formula & space group & system & functional & theoretical smallest direct gap [eV] & hole mass (harmonic mean over directions) [m_e] \\
\hline
C$_{6}$H$_{10}$S$_{2}$ & P2$_{1}$/c & -0.75% biaxial strain in the (001) plane & HISS & 5.274 & 1.380 \\